- monoclinic HfO$_2$ in #14, aluminum atom occupying a hafnium lattice site next to the copper interstitial, charge +1, spin 1/2, about C1 symmetry, nucleus: Cu with 5 O at 1.90 to 2.30 Å, 1 Al at 2.49 Å and 1 Hf at 2.69 Å, part of the defect and with the most spin: DD-PBE0 on HSE06 geometries (remark: transition-metal guests' couplings missed their lab check; much of the isotropic part may be the PAW potential's error; the orbital term is left out, and may be large) isotropic hyperfine coupling constant a$_{iso}$ for ⁶³Cu -323 MHz